DFT results

HSE06-D3(BJ)//r2SCAN+rVV10 run on amorphous SiO2 with 4.1 OH per nm², reaction O-H* + MoO2Cl2 → O-MoO2Cl* + HCl at a full inhibitor layer of pivalic acid (bound by tBuCOOH + OH* → C5H9O2* + H2O; 2.8 per nm²), less one molecule per cell,, 1.45 nm² cell (remark: not checked against measurements; one patch of a glass that a learned potential made; the slab has a lower form) finished: energy of the transition state with respect to the separated reactants = 0.00 eV, Ea from the adsorbed state = 0.82 eV, E(adsorbed products) − E(separated reactants) = -0.29 eV, energy of the separated products relative to the separated reactants = -0.25 eV
optB88-vdW//r2SCAN+rVV10 run on clean ruthenium (0001) surface, reaction RuO4 → RuO3* + O* at a full inhibitor layer of iodoethane (bound by EtI → C2H4* + I* + ½ H2; 2.5 per nm²), less one molecule per cell,, slab cell with a surface area of 1.57 nm² (remark: not checked against measurements) finished: energy of the transition state with respect to the separated reactants = -4.87 eV, ETS(inhibited) − ETS(uninhibited), each at its best site = -0.31 eV
rev-vdW-DF2//r2SCAN+rVV10 run on bare TiN(100), reaction [C2H5O]* + Ru(EtCp)2 → EtCp* + [C2H5O]Ru(EtCp) (Ru(EtCp)2 = bis(ethylcyclopentadienyl)ruthenium) at a full inhibitor layer of ethanol (bound by EtOH → C2H5O* + ½ H2; 6.7 per nm²), less one molecule per cell,, 1.78 nm² cell (remark: not checked against measurements; a lower path may exist; from a constrained structure, not a true saddle) finished: energy of the transition state with respect to the separated reactants = 5.65 eV
r2SCAN+rVV10 run on clean tungsten (110) surface, reaction HfCp(NMe2)3 → C11H22HfN3* + H* (by C-H scission; HfCp(NMe2)3 = (cyclopentadienyl)tris(dimethylamido)hafnium) at a full inhibitor layer of aniline (bound by aniline → C6H6N* + ½ H2; 2.0 per nm²), slab cell with a surface area of 1.48 nm² (remark: not checked against measurements) finished: energy of the transition state with respect to the separated reactants = -0.49 eV, ETS(inhibited) − ETS(uninhibited), each at its best site = 2.72 eV, E(adsorbed products) − E(separated reactants) = -1.23 eV
r2SCAN+rVV10 run on amorphous Si3N4 with 4.3 NH2 and 4.3 NH per 100 Å² of surface, reaction N-H* + HfCp(OMe)3 → N-Hf(C5H5)(OMe)2* + MeOH (HfCp(OMe)3 = (cyclopentadienyl)trimethoxohafnium) at a full inhibitor layer of acetic acid (bound by AcOH + NH2* → C2H3O2* + NH3; 4.3 per nm²), less one molecule per cell,, slab cell with a surface area of 1.16 nm² (remark: not checked against measurements; its edge-sharing tetrahedra may be unusually reactive; one patch of a glass that a learned potential made; the slab has a lower form) finished: energy of the transition state with respect to the separated reactants = -0.15 eV, Ea from the adsorbed state = 0.87 eV, ETS(inhibited) − ETS(uninhibited), each at its best site = 0.47 eV, E(adsorbed products) − E(separated reactants) = -0.24 eV, energy of the separated products relative to the separated reactants = -0.12 eV
r2SCAN+rVV10 run on amorphous HfO2 with 6.7 OH per 100 Å² of surface, reaction [C6H6N]* + Hf(MeCp)2Me2 → Me* + [C6H6N]Hf(MeCp)2Me (Hf(MeCp)2Me2 = dimethylbis(methylcyclopentadienyl)hafnium) at a full inhibitor layer of aniline (bound by aniline + OH* → C6H6N* + H2O; 4.2 per nm²), slab cell with a surface area of 1.19 nm² (remark: not checked against measurements; a higher saddle may lie on the way; from a constrained structure, not a true saddle; one patch of a glass that a learned potential made) finished: energy of the transition state with respect to the separated reactants = 1.58 eV
r2SCAN+rVV10 run on amorphous Al2O3 with 7.2 OH per 100 Å² of surface, reaction MoCl5 → MoCl4* + Cl* at a full inhibitor layer of butyl(dimethylamino)dimethylsilane (bound by SiMe2(nBu)(NMe2) + H* → SiC6H15* + C2H7N; 2.7 per nm²), less one molecule per cell,, slab cell with a surface area of 1.11 nm² (remark: not checked against measurements; an unconfirmed saddle; one patch of a glass that a learned potential made; the reference layer relaxed to a lower form; the slab has a lower form) finished: energy of the transition state with respect to the separated reactants = -0.10 eV, Ea from the adsorbed state = 1.12 eV, ETS(inhibited) − ETS(uninhibited), each at its best site = 1.66 eV
rev-vdW-DF2//r2SCAN+rVV10 run on clean copper (111) surface, reaction Ru(tmm)(CO)3 → Ru(tmm)(CO)2* + CO* (Ru(tmm)(CO)3 = tricarbonyl(trimethylenemethane)ruthenium) at a full inhibitor layer of butanethiol (bound by BuSH → C4H9S* + ½ H2; 6.1 per nm²), less one molecule per cell,, slab cell with a surface area of 1.48 nm² (remark: not checked against measurements; from a constrained structure, not a true saddle; the inhibitors move aside, over an unknown barrier) finished: energy of the transition state with respect to the separated reactants = 2.61 eV, Ea from the adsorbed state = 3.09 eV, ETS(inhibited) − ETS(uninhibited), each at its best site = 2.67 eV